Calculated properties

Formula; Case; Functional; Transition-state interatomic distance of the Al–Al bond made in the reaction [Å]; R(Al-H) in the transition-state geometry, new bond [Å]; d(Al–H) at the TS (bond cleaved) [Å]; Lower bound on the magnitude of the imaginary frequency at the transition state [1/cm]
hydrogen-terminated AlN(0001) surface; reaction AlCH3(g) + H* → AlH(CH3)* (insertion in a surface bond) at a surface Al atom, H on 3 of every 4 surface atoms, 1.00 nm² slab cell; r2SCAN+rVV10; 2.78; 1.60; 3.12; 163